Q: What does B2GP-PLYP-D3(BJ)//ωB97X-D3(BJ) give for gaseous Mn(NH2)(CO)3 (name: amidotricarbonylmanganese)?
A: The electronic energy of the triplet state with respect to the singlet state is 1.36 eV.

Q: What does ωB97M-V//ωB97X-D3(BJ) give for gaseous Ru(CO)(tBu-dad) (name: carbonyl(1,4-di-tert-butyl-1,4-diazabutadiene)ruthenium) (remark: a ground state's spin is unsure)?
A: The electronic energy of the triplet state with respect to the singlet state is 0.08 eV.